underdense amorphous InGaZnO4 of density 5.24 g/cm³, Zn atom (bonded to 3 O at 1.84 to 1.90 Å), undefected host, quenched structure no. 4
functional: LAK on r²SCAN geometries
remark: such values missed their lab check; a learned potential made the glass
nuclear quadrupole coupling constant C_Q of ⁶⁷Zn: 55.7 MHz